Simulation summary

Compound & Symmetry & Case & Functional & Remark & Result \\
\hline
CN$_{4}$Ti$_{3}$V$_{2}$ & I4mm, tetragonal & - & LDA & - & electronic density of states near the Fermi level (within about 0.4 eV) 0.507 states/eV per atom \\
Ag$_{2}$MgSn & P4/mmm, tetragonal & - & r²SCAN & - & electronic density of states near the Fermi level (within about 0.4 eV) 0.282 states/eV per atom \\
Au$_{3}$BiCa$_{2}$ & P6/mmm, hexagonal & - & r2SCAN+D3(BJ) & doubtful & electronic density of states near the Fermi level (within about 0.4 eV) 0.335 states/eV per atom \\
Al$_{8}$Cu$_{4}$Yb & Immm, orthorhombic & neutral Yb$_\text{Cu}$, 26 atoms/cell & HSE & - & electronic density of states near the Fermi level (within about 0.4 eV) 0.263 states/eV per atom \\
Ga$_{3}$Ir$_{4}$La$_{2}$Sc & C222, orthorhombic & Ba$_\text{La}$, substitution level 1/6 & r²SCAN & - & electronic density of states near the Fermi level (within about 0.4 eV) 0.506 states/eV per atom \\
Si$_{3}$Y$_{5}$ & P6$_{3}$/mcm, hexagonal & Ba$_\text{Y}$ (15-fold site), substitution level 1/20 & AM05 & - & electronic density of states near the Fermi level (within about 0.4 eV) 0.698 states/eV per atom \\
LaHg2Zn & Fm-3m & In substituting for Zn, 1 in 8 & r²SCAN & - & electronic density of states near the Fermi level (within about 0.4 eV) 0.413 states/eV per atom \\
As$_{3}$GeIr$_{4}$La$_{2}$ & P$\bar{4}$m2, tetragonal & - & HSE & - & electronic density of states near the Fermi level (within about 0.4 eV) 0.365 states/eV per atom \\
Al$_{2}$RhZr & P4/mmm, tetragonal & Sn$_\text{Al}$, substitution level 1/16 & r2SCAN+SOC & - & electronic density of states near the Fermi level (within about 0.4 eV) 0.529 states/eV per atom \\
Al$_{5}$NiRh$_{6}$ & Cmmm, orthorhombic & Ge$_\text{Al}$ (site 1 of 3), substitution level 1/15 & HSE & doubtful: the run may have ended in a false, metastable or unconverged electronic or spin state & electronic density of states near the Fermi level (within about 0.4 eV) 0.171 states/eV per atom; spin polarization near the Fermi level -18.97 %; net spin magnetic moment per cell 3.97 Bohr magnetons; largest single-site spin moment (m$_{max}$) 1.430 Bohr magnetons \\
Au$_{2}$In & Cmc2$_{1}$, orthorhombic & - & r²SCAN & - & electronic density of states near the Fermi level (within about 0.4 eV) 0.293 states/eV per atom \\
A15 trichromium silicide & - & Pt$_\text{Si}$, substitution level 1/8 & r²SCAN & - & electronic density of states near the Fermi level (within about 0.4 eV) 0.689 states/eV per atom \\